| crystal | symmetry | case | functional | remark | result |
|---|---|---|---|---|---|
| TiSi$_2$O$_6$ glass | - | one NO molecule, at one cell's bottleneck, in a ring of 3 Ti, 4 Si and 7 O atoms, centred 1.97 Å from the nearest atom of the undisturbed glass, closest contact N to O 2.40 Å, at the transition state | r2SCAN+rVV10 | a learned potential made the glass; the search can miss sites where the gas takes an electron or reacts | highest harmonic frequency from the guest-only partial Hessian 1960 cm⁻¹; harmonic vibrational frequency of the guest's 2nd highest mode with the glass atoms frozen 260 cm⁻¹; 3rd highest harmonic normal-mode frequency of the gas species with the glass network fixed 230 cm⁻¹; harmonic vibrational frequency of the guest's 4th highest mode with the glass atoms frozen 180 cm⁻¹; harmonic vibrational frequency of the guest's 5th highest mode with the glass atoms frozen 140 cm⁻¹ |
| monoclinic ZrO2 | P21/c | C on O's site next to Sr on Zr's site, charge -2, on the O site with 4 Zr at 2.15 to 2.27 Å, atom: C with 1 O at 1.55 Å, 3 Zr at 2.09 to 2.33 Å and 1 Sr at 2.54 Å, part of the defect | r2SCAN ΔSCF | such values missed their lab check | initial-state term of ΔE$_B$(C 1s) (reference: interstitial C, defect charge +4) -8.59 eV |
| initially bare Si(100), with buckled dimers (p(2×2)), then modified (added H: 10.2 per nm²) | - | recoil ejection of H from the surface, kick along the outward normal to the H atom, which has 1 H-Si bond to the surface and is outermost, 1.18 nm² cell at 0 K | r2SCAN molecular dynamics | not checked against measurements | estimated outward kinetic energy of the ejected H atom after a recoil of 3.694 eV 0.09 eV; estimated outward kinetic energy of the ejected H atom after a recoil of 5.2 eV 1.65 eV |
| MgZn$_7$Se$_8$ | F$\bar{4}$3m | interstitial Pd, chemically ordered alloy | hybrid DFT (HSE06) | a lower state may be missing; a further charge may be stable; this method missed its lab check | maximum stable charge state 1 e; lowest stable defect charge state 0.00 e |
| Ti$_2$CN | I4$_1$/amd | vacancy-mediated migration of Fe, ordered-alloy cell, substitutional defect at Ti as a complex with a Ti monovacancy | DFT (r2SCAN) | - | Bader charge of Fe in the lowest-energy configuration 1.21 e; Fe magnetic moment in the lowest-energy configuration 2.91 Bohr magnetons; ΔV$_{rel}$ (ground state) -2.7 Å3; shortest Fe–C interatomic distance in the most stable configuration 1.96 Å; shortest Fe–N interatomic distance in the most stable configuration 2.20 Å |
| reactant complex of the gas-phase abstraction Rh(Me-amd)(CO)2 + F → Rh(CH3NC(CH3)NCH2)(CO)2 + HF | - | doublet; Me-amd: N,N'-dimethylacetamidinate | PBE0-D3(BJ)//ωB97X-D3(BJ) | not checked against measurements | enthalpy change from the free reactants at 298 K -227.1 kJ mol⁻¹ |
| rhombohedral lanthanum aluminium oxide | R$\bar{3}$c | N on the O site next to Si on the Al site, energetically preferred configuration in each charge state | DFT (r2SCAN) | not checked against measurements | transition level ε(4+/+) measured from the VBM 0.37 eV |
| freestanding (001)-oriented antipolar Pbca Hf$_{0.5}$Zr$_{0.5}$O$_2$ thin film with a thickness of 6 cation layers | - | 10.0 × 5.2 × 5.1 Å indexing cell, Hf and Zr planes alternating, bare, 2 Hf replaced by La with 1 O vacancy per 53 Å², dopants in the central layers | LDA on r2SCAN+rVV10 geometries | not checked against measurements; the doped film is only metastable | solution energy E$_{sol}$ of La from hexagonal La$_2$O$_3$, with release of monoclinic HfO$_2$ 0.266 eV per La; absolute value of the change in the vacuum potential jump on dopant incorporation 0.50 eV |